| Formula | Symmetry | System | Functional | Remark | Result |
|---|---|---|---|---|---|
| single Mo adatom on one layer of pseudomorphic Ti on Ta(110) | - | - | DFT-PBEsol | the added element's arrangement is assumed | adatom–Ti bond length (shortest) at the most stable site 2.31 Å; adsorption height at the most stable site, measured from the clean surface's topmost atom 1.20 Å; net Bader charge at the lowest-energy adsorption site -1.05 e; Hirshfeld spin moment (absolute value) of the adsorbed atom at its global-minimum adsorption site 0.01 Bohr magnetons |
| monolayer MoS2, with one top S in 16 missing | - | etch step CCl4(g) → CCl3 (near the surface, with no covalent bond to it) + Cl (on 3 Mo) (CCl4 breaking its C-Cl bond), 1.40 nm² supercell | r2SCAN+rVV10 | - | r(Cl-C) at the TS, bond broken 2.10 Å; lower bound on the imaginary frequency of the transition state 162 cm^-1 |
| polar orthorhombic (Pca21) Hf0.5Zr0.5O2 | - | clamped to the polar phase's (001) plane at -2% biaxial strain, in its own lowest orientation, one quasi-random Hf16Zr16O64 cell | HSE06 on r2SCAN+rVV10 geometries | not checked against measurements | calculated energy band gap 5.65 eV |
| CH3C(C)C(CH)CH3_ads on ruthenium (10-11) | - | - | rev-vdW-DF2 | this method missed its lab check | formation energy with CH4(g) and H2(g) as reference states 3.42 eV |
| gaseous SeOBr | - | name: bromooxoselenium | ωB97M-V//ωB97X-D3(BJ) | a ground state's spin is unsure | Br 4p contribution to the orbital occupied by the extra electron at the optimized anion geometry 90 %; Se 4p contribution to the orbital occupied by the extra electron at the optimized anion geometry 8 %; excess-electron orbital RMS radius (optimised anion) 1.7 Å |
| Al-Ta co-doped m-Hf0.5Zr0.5O2 (P21/c), 3.12 cat% Al and 3.12 cat% Ta | - | relaxed lattice parameters and positions (zero stress), one Hf15Zr15AlTaO64 SQS, no configurational averaging | r2SCAN+rVV10 | not checked against measurements | relative energy (polar Pca2_1 phase = 0) -40.8 meV per formula unit |
| Si (elemental silicon) | - | O_i–Au_Si center, charge -1, Cs symmetry, local vibrational mode: the 2nd highest of 2, mostly of atoms other than the defect's O | DFT-r2SCAN | - | harmonic ¹⁶O → ¹⁸O isotope shift for the defect O atom -0.7 cm^-1 |
| single Ta adatom on the Si-terminated (10-11) surface of C40-TaSi2 | - | lowest-energy displacement pattern found for the top atoms in the termination's own unit cell | DFT-PBEsol | not checked against measurements; its lowest form is Ta on Si's site plus Si adatom | E_form^eff (T = 300 °C, vs. bulk crystal at exact stoichiometry) 1.41 eV |
| clean tungsten (110) surface | - | MoOCl4 adsorbed on a full inhibitor layer of ethanol (bound by EtOH → C2H5O* + ½ H2; 6.7 per nm²), less one molecule per cell,, surface cell area 1.48 nm² | r2SCAN+rVV10 | not checked against measurements; the inhibitors move aside, over an unknown barrier; the reference layer relaxed to a lower form | energy of molecular adsorption, with negative values meaning bound -4.75 eV |
| manganese–lutetium neutral-atom pair in isolation | - | lowest state identified, negative values mean the lutetium end is negative | scalar-relativistic r2SCAN | - | μ at 0.3 Å separation -0.63 D; μ at 0.35 Å separation 1.83 D; μ at 0.4 Å separation 1.35 D; μ at 0.45 Å separation -2.00 D; μ at 0.5 Å separation -3.08 D; μ at 0.6 Å separation -3.70 D |
| an O vacancy near the interface of amorphous Al2O3 on amorphous InGa3Zn2O8 | - | 0.4 Å into the amorphous Al2O3 from interface 2, total charge +1, reaction: H in the O vacancy → the vacancy + H on a nearby anion | HISS | one path at one site in one model; not checked against measurements | ETS − EIS 1.87 eV |
| Ti2CN | I41/amd | interstitial Cu, an ordered alloy | DFT-r2SCAN | not checked against measurements | solution energy of Cu relative to bulk Cu 6.63 eV |